Simulation summary

monoclinic N3 Y2 Zr2(31-1) surface (#12) | r2SCAN | adsorption energy of F by r2SCAN: -2.849 eV